CsTlPbBr₆ (space group P312)
functional: r²SCAN+rVV10
calculated least direct gap: 1.89 eV
calculated band gap with spin-orbit coupling: 1.57 eV

BaPoTeO₆ (space group P312)
functional: r²SCAN
volume: 17.2 Å³/atom

V₂FeNi₆ (space group C2/m)
functional: r²SCAN
plasma frequency: 2.99 eV
rms Fermi velocity: 2.18 ×10⁵ m/s
resistivity times mean free path: 13.7 ×10⁻¹⁶ Ω m²
lowest plasma frequency: 2.45 eV
highest plasma frequency: 3.27 eV
resistivity times mean free path along best axis: 11.9 ×10⁻¹⁶ Ω m²

In₄SnTe₃ (space group I4/mcm)
functional: r²SCAN+rVV10
electrons per atom (filled shells, Te 5s): 1.8
band centre from the Fermi level (filled shells, Te 5s): -11.51 eV
electrons per atom (filled shells, Te 5p): 4.3
band centre from the Fermi level (filled shells, Te 5p): -3.11 eV

Sc3Ni2Cu (space group P4/mmm)
functional: r²SCAN
mean Bader charge (Sc): 1.49 e
mean Bader charge (Ni): -1.55 e
mean Bader charge (Cu): -1.36 e

HfRhAu (space group P4/nmm)
functional: r²SCAN
wavelength (dip in reflectance): 630 nm
reflectance (dip in reflectance): 36 %

TiGeTe₆ (space group C2/m)
functional: r²SCAN+rVV10
electrons per atom (filled shells, Ti 3d): 2.9
band centre from the valence band top (filled shells, Ti 3d): -1.94 eV
electrons per atom (filled shells, Ge 4s): 1.7
band centre from the valence band top (filled shells, Ge 4s): -8.14 eV
electrons per atom (filled shells, Ge 4p): 2.4
electrons per atom (filled shells, Te 5s): 1.9

CuNiS₂ (space group Pmn2₁)
functional: r²SCAN
field gradient Vzz (Cu): -2.99 ×10²¹ V/m²
field gradient's asymmetry (Cu): 0.88
quadrupole coupling size (Cu): 15.9 MHz
highest NQR line (Cu): 8.92 MHz
field gradient Vzz (Ni): -5.35 ×10²¹ V/m²
field gradient's asymmetry (Ni): 0.10